transition-state theory on optB88-vdW//r²SCAN+rVV10 run on H/O/TiN(111) with a full O layer on the next-layer N sites and an H:O ratio of 1:3, H sitting on O, reaction O-H* + Hf(OiPr)4 → O-Hf(OiPr)3* + iPrOH (Hf(OiPr)4 = tetraisopropoxohafnium), surface cell area 1.62 nm², p = 10 Pa (remark: r2SCAN+rVV10 missed its lab check on sticking probabilities; a lower path may exist) finished: log10 of the site-normalized net reaction rate in s⁻¹ at 150 °C, with competing channels neglected = 1.9, log10 of the site-normalized net reaction rate in s⁻¹ at 250 °C, with competing channels neglected = 4.0, log10 of the site-normalized net reaction rate in s⁻¹ at 350 °C, with competing channels neglected = 4.0, log10 of the site-normalized net reaction rate in s⁻¹ at 450 °C, with competing channels neglected = 4.0
optB88-vdW//r²SCAN+rVV10 run on Cu (111), bare, reaction Ru(acac)3 → Ru(acac)2* + acac* (Ru(acac)3 = tris(acetylacetonato)ruthenium), supercell area of 1.48 nm² (remark: not checked against measurements) finished: ΔEr for forming the adsorbed products from the non-interacting reactants = -1.09 eV
HSE06-D3(BJ)//r²SCAN+rVV10 run on aminated m-HfO2(001) slab carrying bridge-bonded NH2 (3.8 nm⁻²) and bridge-bonded OH (3.8 nm⁻²), reaction O-H* + HfCl4 → O-HfCl3* + HCl at a full inhibitor layer of aniline (bound by aniline + NH2* → C6H6N* + NH3; 3.8 per nm²), less one molecule per cell,, supercell area of 1.06 nm² (remark: not checked against measurements; from a constrained structure, not a true saddle; the products lie above the transition state; the slab has a lower form) finished: ΔETS (vs. separated reactants) = -1.09 eV, shift of the transition-state energy by the inhibitor, inhibited less uninhibited surface, each at its best site = 0.38 eV
transition-state theory on HSE06-D3(BJ)//r²SCAN+rVV10 run on Si(100)-(2×1), with one H on each dimer atom, carrying the product of Ru(PhEt)(Et-chd) → Ru(PhEt)* + Et-chd, reaction RuH(PhEt)* + H2 → RuH2(PhEt·H)*, surface cell area 1.18 nm², p = 10 Pa (remark: not checked against measurements; a lower path may exist; the precursor's own reaction is doubtful; with estimated vibrations) finished: lg(k/s⁻¹) for the reaction starting from the adsorbed state, 250 °C = 0.0
r²SCAN+rVV10 run on wurtzite CoO(0001) with 5.7 bridging OH per nm² (a model of native cobalt oxide), reaction C2H5O* → C2H4O + H* at a full inhibitor layer of ethanol (bound by EtOH + OH* → C2H5O* + H2O; 5.7 per nm²), supercell area of 1.40 nm² (remark: this method missed its lab check on layers' densities and losses; an unconfirmed saddle; the saddle may be that of another motion) finished: activation barrier = 1.31 eV
r²SCAN+rVV10 run on bare Co(0001), reaction Mo(NtBu)2(NMe2)2 → Mo(NtBu)(NMe2)2* + NtBu* (Mo(NtBu)2(NMe2)2 = bis(tert-butylimido)bis(dimethylamido)molybdenum), 1.47 nm² cell finished: Mo–N separation at the saddle point for the bond that breaks = 2.73 Å, TS imaginary frequency (lower bound) = 97 cm^-1, ZPE correction to the transition-state energy, relative to the separated reactants = -0.02 eV
transition-state theory on rev-vdW-DF2//r²SCAN+rVV10 run on a-Si3N4 surface bearing 4.3 NH2 groups and 4.3 NH groups per nm², reaction C11H19O2* + H2O → Hthd + OH* at a full inhibitor layer of 2,2,6,6-tetramethyl-3,5-heptanedione (enol) (bound by Hthd + NH2* → C11H19O2* + NH3; 1.7 per nm²), surface cell area 1.16 nm², p = 10 Pa (remark: r2SCAN+rVV10 missed its lab check on layers' densities and losses; its edge-sharing tetrahedra may be unusually reactive; one patch of a glass that a learned potential made; the slab has a lower form) finished: base-10 logarithm of the reactive sticking coefficient, 250 °C = -10.1
transition-state theory on r²SCAN+rVV10 run on amorphous MoO3 surface bearing 4.1 OH groups per square nanometer, a model of the native oxide on Mo metal, H2 adsorbed on a full inhibitor layer of acetic acid (bound by AcOH + OH* → C2H3O2* + H2O; 4.1 per nm²), supercell area of 1.46 nm² (remark: this method missed its lab check on layers' densities and losses; one patch of a glass that a learned potential made; the reference surface relaxed to a lower form) finished: log10 of the pre-exponential for desorption of the adsorbed molecule without reaction, in s⁻¹, at 250 °C = 12.7, log10 of the molecular desorption rate constant in s⁻¹ at 250 °C = 12.9, log10 of the molecular desorption rate constant in s⁻¹ at 350 °C = 12.9, log10 of the molecular desorption rate constant in s⁻¹ at 450 °C = 12.8
transition-state theory on r²SCAN+rVV10 run on amorphous SiO2 with 4.1 OH per nm², reaction O-H* + AlHMe2 → O-AlHMe* + CH4 (AlHMe2 = hydridodimethylaluminium) at a full inhibitor layer of (dimethylamino)trimethylsilane (bound by SiMe3(NMe2) + H* → SiC3H9* + C2H7N; 2.8 per nm²), less one molecule per cell,, 1.45 nm² cell, gas at 10 Pa (remark: not checked against measurements; one patch of a glass that a learned potential made; the slab has a lower form; with estimated vibrations) finished: Arrhenius activation energy of the reaction from the adsorbed state at 250 °C = 0.63 eV, log10 of the forward prefactor in s⁻¹ at 250 °C, with the adsorbed state as the initial state = 13.2, lg(k/s⁻¹) for the reaction starting from the adsorbed state, 250 °C = 7.2, decadic logarithm of the reverse reaction rate constant, k in s⁻¹, at 250 °C = -10.8, Arrhenius activation energy for desorption of the gaseous product at 250 °C = 0.09 eV, log10 of the pre-exponential factor for product desorption in s⁻¹ at 250 °C = 12.9
r²SCAN+rVV10 run on Si0.5Ge0.5(100)-(2×1), with one H on each dimer atom, reaction Ge-H* + MoCl5 → Ge-Cl* + MoHCl4, 1.22 nm² cell (remark: not checked against measurements; one random arrangement of the alloy) finished: ΔEr for forming the adsorbed products from the non-interacting reactants = -0.67 eV, ΔE_rxn (separated reactants → separated products) = -0.02 eV, energy of desorption of the volatile product = 0.64 eV
transition-state theory on r²SCAN+rVV10 run on disordered RuO2 layer on Ru(0001), with 3.8 OH per nm² (a model of ruthenium's native oxide), reaction RuCpEt(CO)2 → C9H9O2Ru* + H* (by C-H scission; RuCpEt(CO)2 = dicarbonyl(cyclopentadienyl)(ethyl)ruthenium), 1.57 nm² cell, gas at 10 Pa (remark: this method missed its lab check on sticking probabilities; one patch of a glass that a learned potential made) finished: Arrhenius activation energy of the reaction from the adsorbed state at 250 °C = 0.70 eV, log10 of the forward prefactor in s⁻¹ at 250 °C, with the adsorbed state as the initial state = 13.1, lg(k/s⁻¹) for the reaction starting from the adsorbed state, 250 °C = 6.3, decadic logarithm of the reverse reaction rate constant, k in s⁻¹, at 250 °C = 1.4, log10 of the forward turnover frequency in s⁻¹ at 250 °C, neglecting the reverse reaction = 2.2
transition-state theory on rev-vdW-DF2//r²SCAN+rVV10 run on amorphous Al2O3 slab terminated by 7.2 F per nm², reaction Hf(OtBu)4 → Hf(OtBu)3* + OtBu* (Hf(OtBu)4 = tetrakis(tert-butoxo)hafnium), surface cell area 2.22 nm², p = 10 Pa (remark: this method missed its lab check on sticking probabilities; a higher saddle may lie on the way; an unconfirmed saddle; includes a rearrangement of the surface; one patch of a glass that a learned potential made; the slab has a lower form; with estimated vibrations) finished: Arrhenius activation energy of the reaction from the adsorbed state at 250 °C = 0.32 eV, lg(k/s⁻¹) for the reaction starting from the adsorbed state, 250 °C = 11.6
transition-state theory on rev-vdW-DF2//r²SCAN+rVV10 (no better than guessing on published processes) run on bare Ru(0001) versus β-Si3N4(0001) with 6.0 Si-H and 6.0 NH per nm², initial uptake of RuO4 with no inhibitor, precursor at 10 Pa (remark: this method missed its lab check on sticking probabilities; first steps on ideal surfaces, not a film's selectivity; this approach missed its lab check on selectivity; uptake on Ru(0001) may be too high) finished: base-10 logarithm of the ratio of the uptake rate on Ru(0001) to that on H-terminated Si3N4 at 150 °C = 1.5, base-10 logarithm of the ratio of the uptake rate on Ru(0001) to that on H-terminated Si3N4 at 250 °C = 1.8, base-10 logarithm of the ratio of the uptake rate on Ru(0001) to that on H-terminated Si3N4 at 350 °C = 1.9
r²SCAN+rVV10 run on Ru (0001), bare, bis(ethylcyclopentadienyl)ruthenium adsorbed on a full inhibitor layer of benzenethiol (bound by PhSH → C6H5S* + ½ H2; 1.9 per nm²), less one molecule per cell,, supercell area of 1.57 nm² (remark: the inhibitors move aside, over an unknown barrier) finished: d_min(C_molecule–Ru_surface) = 2.14 Å, shortest Ru(molecule)–Ru(surface) distance = 2.57 Å, Ru height of the precursor above the pristine layer's top heavy atom = 0.0 Å, q_Bader of the adsorbed molecule = -0.47 e
rev-vdW-DF2//r²SCAN+rVV10 run on clean CoSi2(111) surface with Si-Co-Si trilayer termination, MoCl5 adsorbed on a full inhibitor layer of aniline (bound by aniline → C6H6N* + H*; 3.6 per nm²), less one molecule per cell,, supercell area of 1.10 nm² (remark: not checked against measurements; includes a rearrangement of the surface) finished: energy of molecular adsorption, with negative values meaning bound = -1.80 eV
transition-state theory on optB88-vdW//r²SCAN+rVV10 run on model native oxide of W: a-WO3, 4.1 OH nm⁻², reaction O-H* + MoO2Cl2 → O-MoO2Cl* + HCl at a full inhibitor layer of butylphosphonic acid (bound by BuPO3H2 + OH* → PC4H10O3* + H2O; 1.4 per nm²), surface cell area 1.46 nm², p = 10 Pa (remark: not checked against measurements; an unconfirmed saddle; one patch of a glass that a learned potential made; with estimated vibrations) finished: log10 of the site-normalized net reaction rate in s⁻¹ at 250 °C, with competing channels neglected = 2.2, log10 of the site-normalized net reaction rate in s⁻¹ at 400 °C, with competing channels neglected = 1.5, log10 of the site-normalized net reaction rate in s⁻¹ at 550 °C, with competing channels neglected = 1.1